Calculated properties

[r²SCAN] Nb3Ge2 (P4/mbm): cell length a = 6.848 Å, c = 3.562 Å, theoretical density = 8.429 g/cm3, average nearest-neighbor distance = 2.613 Å
[MACE-MPA-0 (machine-learned potential)] Ni7Ge4 (Imm2): volume = 12.4 Å^3/atom
[GGA-PBEsol] Ag2GeTe3 (Cmc21), -4.5% biaxial strain in the (100) plane, other dimensions held: strain energy = 41.11 meV atom⁻¹, direction-averaged in-plane stress σip (positive for tension) = -3.862 GPa
[DFT-LDA] Sr4Mg4Ga3Sn (Pm) (remark: doubtful: it includes the strain energy of another functional's geometry): heat of formation = -0.44 eV per atom